At the rev-vdW-DF2 level, adsorbed CHCHCHC on the mixed Ru/Si-terminated (110) surface of CsCl-type RuSi with a precoverage of 14.4 Si atoms per nm² (lateral cell area: 0.97 nm²) (remark: the surface itself rearranges) shows a shortest C–Si bond length between adsorbate and surface of 1.85 angstrom, a longest carbon-carbon bond length in the adsorbate of 1.47 angstrom and a d_max(C-H) within the adsorbate of 1.10 angstrom. According to r2SCAN+rVV10, the reaction Si-H* + AlH3(NMe3) → Si-AlH2(NMe3)* + H2 (ligand exchange on a hydrogen-ended surface) on 2×1-reconstructed Si(100) surface with each dimer atom capped by a single hydrogen atom (lateral cell size 1.18 nm²) (remark: not checked against measurements; includes a rearrangement after desorption) has a volatile by-product desorption energy of -0.09 eV. At the rev-vdW-DF2//r2SCAN+rVV10 level, the etch step (*O)3Si(OH) + HF(g) + H2O(g) → (*O)3SiF + H2O(g) + H2O(g) (HF replacing OH, with H2O as the proton's relay) on amorphous SiO2 with 2.1 OSiMe3 and 2.1 OH per nm² (at the Si that starts bonded to O at 1.60, O at 1.61, O at 1.62 and O at 1.65 Å, whose 1.62 Å bond breaks, 1.45 nm² cell) (remark: r2SCAN+rVV10 missed its lab check on barriers; one patch of a glass that a learned potential made; one site of one small amorphous model) shows an activation energy E_a with respect to the adsorbed reactant state of 0.82 eV, a transition-state energy minus the sum of the isolated reactant energies of -0.30 eV, a backward activation energy E_a,b (adsorbed products as reference) of 0.82 eV and an overall reaction barrier, taken as the greatest climb from any state to a later one on the energy profile including desorption of 1.10 eV. According to r²SCAN, an In atom (bonded to 5 O; to 6 O without the defect; 3.16 Å from the defect) at interstitial H (charge -1; as a hydroxyl; nearest metals Ga at 2.7 Å, Zn at 2.7 Å, In at 2.8 Å, In at 3.0 Å and In at 3.2 Å) in amorphous In-Ga-Zn-O (In:Ga:Zn = 10:1:1) (remark: such values missed their lab check, which had only other elements; a learned potential made the glass; it may ionize in a larger cell; metals trap two of the electrons, and in HSE06 such forms are almost never as stable as charge +1; includes a lasting rearrangement of the glass) has a quadrupole coupling constant C_Q of ¹¹⁵In of 209 MHz and an asymmetry η_Q of the quadrupole coupling tensor of 0.38. At the r²SCAN level, a freestanding [111]-oriented nanowire, 0.96 nm in diameter, of OsAl [Pm3̄m] (Al₁₄Os₁₄ per period, 28 atoms in total) (remark: magnetic here, unlike the bulk, perhaps spuriously; functionals differ widely on its moments) shows a highest atom-resolved magnetic moment of 0.64 Bohr magnetons, a min. on-site moment μ_min (negative if antiparallel to μ_max) of -0.01 Bohr magnetons and a net total of the atom-resolved magnetic moments (28-atom cell) of 3.17 Bohr magnetons. According to GGA-PBEsol, the Cuᵢ defect in alpha-Al₂O₃ (+2 charge state with 1 unpaired e⁻) (remark: sensitive to a small gap between the defect's levels) has a Cu–O stretching force constant for the 2 nearest O neighbors of 7.9 eV/Å², a Cu–O stretching force constant for the 3rd to 4th nearest O atoms of 7.1 eV/Å², a radial spring constant between copper and the 5th to 6th closest oxygen atoms of 4.6 eV/Å² and a Cu–Al stretching force constant for the 2 nearest Al neighbors of 9.2 eV/Å². According to r2SCAN-D4/SMD//B3LYP-D4, the aqueous cleavage of the Ti-N bond of Ti(OOH)(OH)2-NHTi(OH)3 (a cluster model of titanium nitride in peroxide) by HO2⁻ (keeping its O-O bond) (3 further explicit waters, etchant at 1 mol/L, a path on which the metal first binds the new group) (remark: this method missed its lab check; includes the metal's uptake of water; the metal may hold too few waters; forms with a further bridge, which can be much lower, were left out) has a Gibbs free energy of the reactant complex relative to the separated reactants at 25 °C of -49.2 kJ mol⁻¹, a Gibbs free energy of the second transition state (H transfer) relative to the separated reactants at 25 °C of -29.4 kJ mol⁻¹, a ΔG(IM2) relative to isolated reactants (bond unbroken, new metal-bound group other than H₂O, T = 25 °C) of -75.9 kJ mol⁻¹, a ΔG(separated reactants → Int3, 25 °C) with the bond unbroken and a new metal-bound group other than H₂O of -64.2 kJ mol⁻¹ and a Gibbs free energy of TS3 (H transfer) relative to the separated reactants at 25 °C of -74.1 kJ mol⁻¹. According to GGA-PBEsol, the band of the up-and-down vibration of H bonded to three Mo (mixed with the in-plane vibration of H bonded to three Mo; one mode per cell) at the reacting site after the step Me* → CH2* + H* (earlier: Me is adsorbed alone) on clean Mo(110) (A_cell = 1.1 nm²) (remark: such values missed their lab check in r2SCAN+rVV10; the product may have lower forms) has a harmonic vibrational frequency of 1212 cm^-1. At the harmonic transition-state theory on rev-vdW-DF2 level, the reaction Ru(CH2CHCHCH2)(PhEt)* → Ru(CH2CHCHCH2)* + PhEt* on Ru(10-15) precovered with 5.9 CO per nm² (1.69 nm² cell, PhEt: ethylbenzene) (remark: this method missed its lab check on clean surfaces' barriers; an adsorbed state may be short-lived; the saddle is mainly another motion than the bond's breaking; may be too fast, as any rise to the separated fragments isn't counted) shows a log10 k_fwd (s⁻¹) at 200 °C of 10.6, a log10 k_fwd (s⁻¹) at 300 °C of 10.8 and a log10 k_fwd (s⁻¹) at 400 °C of 11.0. According to TASK on r2SCAN geometries, the Fd-3m germanium host with zinc impurities at 3.12% occupancy of the Ge site (1.4×10²¹ cm⁻³) (periodic neutral impurities, r2SCAN lattice of the undoped host, spin-orbit coupling neglected, conduction band minimum taken at the L point) (remark: the same calculation in HSE06 missed its lab check; the band edge that is followed isn't the host's outermost in this method) has a computed band gap change of the undoped host at the same hole concentration in a jellium background of 0.033 eV. According to r²SCAN, a Ga atom (bonded to 5 O at 1.90 to 2.19 Å) in amorphous-phase Ga₂O₃ (quenched sample no. 7, free of defects) (remark: such values missed their lab check; a learned potential made the glass) has a C_Q (e²qQ/h) of ⁷¹Ga of 5.0 MHz and an asymmetry η_Q of the quadrupole coupling tensor of 0.69. According to r2SCAN-D4/SMD//B3LYP-D4, the aqueous oxidation of the Si-P bond of SiH2(OH)-PH2 (a cluster model of phosphorus-doped silicon) by H2O2 with HCl (3 further explicit waters, etchant at 1 mol/L, its parts already together, a second alternative to the lowest path found, multistep oxidation) (remark: this method missed its lab check) has a free energy of activation ΔG_act (25 °C, max. rise from reactants or any prior minimum) of 48.4 kJ mol⁻¹. At the r²SCAN level, the (La_Hf–W_Hf) defect complex in monoclinic HfO₂ [P2₁/c] (most stable geometry for each charge state) (remark: not checked against measurements) shows a defect relaxation volume for q = 0 of 8.9 Å^3. According to rev-vdW-DF2//r2SCAN+rVV10, initially bare tetragonal SrTiO3(001), TiO2-ended, after adsorbing 14.9 HF per nm² (1.21 nm² cell) (remark: a rebuilt layer, which a real surface needn't reach) has a ΔV_vac relative to the unmodified surface, referenced to the bulk-like potential in the slab interior of 0.21 eV. At the r2SCAN+rVV10 level, a vacuum-separated ZrO₂ (1̄11) slab containing 6 cation layers and constructed from the monoclinic structure (space group P21/c) (1 Zr of the second cation layer replaced by Ca, with 1 O vacancy, per 44 Å² cell, no adsorbates) (remark: not checked against measurements; includes a move of the O vacancy to the surface; the k-mesh can miss a band edge) shows an ionisation potential of the dopant-side surface of 6.17 eV, an E_vac − E_VBM at the far surface of 6.84 eV, an electron affinity (EA) at the face closest to the dopants of 2.36 eV, an electron affinity of the far surface of 3.03 eV and a computed bandgap energy (counting any surface states) of 3.81 eV. According to HSE06 on r2SCAN geometries, an O atom (bonded to 1 In and 2 Ga at 1.84 to 2.41 Å) in amorphous In-Ga-Zn-O (In:Ga:Zn = 1:2:1) (quenched sample no. 5, free of defects) (remark: such values missed their lab check; a learned potential made the glass) has an oxygen-17 quadrupolar coupling C_Q of 5.59 MHz. At the HSE06 on r2SCAN geometries level, an O atom (bonded to 3 In and 2 Zn at 1.98 to 2.53 Å) in amorphous indium-zinc oxide (2:1 In:Zn) (quenched sample no. 6, free of defects) (remark: such values missed their lab check; a learned potential made the glass) shows an oxygen-17 quadrupolar coupling C_Q of -2.16 MHz. According to binary-encounter-Bethe (BEB) theory on G0W0 levels//ωB97X-D3(BJ), gaseous Ni(CO)(PMe3) (name: carbonyl(trimethylphosphine)nickel) (remark: not checked against measurements) has a 8 eV total electron ionisation (EI) cross-section of 0.679 Å², a 10 eV total electron ionisation (EI) cross-section of 1.52 Å², a 12 eV total electron ionisation (EI) cross-section of 2.48 Å², a 15 eV total electron ionisation (EI) cross-section of 4.28 Å², a 20 eV total electron ionisation (EI) cross-section of 8.75 Å² and a 30 eV total electron ionisation (EI) cross-section of 15.3 Å². At the HSE level, O interstitial near the SiO₂/Si₃N₄ interface (z = 1.4 Å into a-Si₃N₄ (z = 0 at interface 2), nearest bonded atoms 2 Si at q = +2 and 2 Si at q = -2) (remark: one site in one model; includes a wider rearrangement of the stack; the defect moves or rebonds away from this site; not converged with the cell's size; its depth differs with its charge; this method missed its lab check) shows an effective correlation energy U (negative for negative-U behavior), charge state +1 of 0.59 eV. According to harmonic transition-state theory on rev-vdW-DF2, the reaction Ir(hfac)(CO)2* → Ir(CO)2* + hfac* on Ir(111) precovered with 7.4 Si per nm² (1.61 nm² cell, hfac: hexafluoroacetylacetonate) (remark: this method missed its lab check on clean surfaces' barriers; only an estimate, as no saddle converged; may be too fast, as any rise to the separated fragments isn't counted) has a log₁₀ of the surface reaction probability per collision from the gas phase at 300 °C of 0.0. At the RPBE//rev-vdW-DF2 level, the reaction 5 Ti(N(CH3)2)4(g) + 3 SiH4(g) → Ti5Si3(s) + 20 CH3NCH2(g) + 16 H2(g) (remark: this method missed its lab check, putting depositions too far uphill) shows a ΔE_el for the reaction of 21.69 eV, a reaction free energy at 200 °C with each gas at 1 bar of -0.14 eV, a reaction free energy at 300 °C with each gas at 1 bar of -3.95 eV and a reaction free energy at 400 °C with each gas at 1 bar of -7.81 eV. At the transition-state theory on r2SCAN+rVV10 level, a single Al adatom at an A-type step on Al(111) with 50% Mg in the edge row, at every other site (remark: this method missed its lab check on barriers; the adatom is metastable, as it's lower once it enters or rearranges the surface; the added element's arrangement is assumed; the prefactor is assumed, and may be tenfold off; only a scale, as the barrier is under 3 kT) shows an interlayer mass-transport rate per path, exchange mechanism, downward, at 250 °C of 3.8e+11 s⁻¹ and an interlayer mass-transport rate per path, exchange mechanism, downward, at 400 °C of 6.4e+11 s⁻¹. According to HSE, the Ga_Zr defect in monoclinic ZrO₂ (remark: a charge may not be stable; the host's gap may be too narrow; not checked against measurements) has a (-1/-3) defect level above the top of the valence band of 5.27 eV and a (-1/-3) defect level below the bottom of the conduction band of 0.01 eV. According to RPBE, Bi diffusion along the Σ5(210)[001] STGB in fcc Cu (remark: the same calculation in r2SCAN missed its lab check; may depend on the cell's width) has an activation energy in the easiest direction minus the bulk value of 0.18 eV and a minimum Q_gb plus segregation energy, relative to lattice diffusion of -1.40 eV.